When LaN2Zr [R-3m] (+1.5% (0001) biaxial strain) is calculated with PET-MAD-S 1.6 (machine-learned potential), the volume is 15 Å3/atom.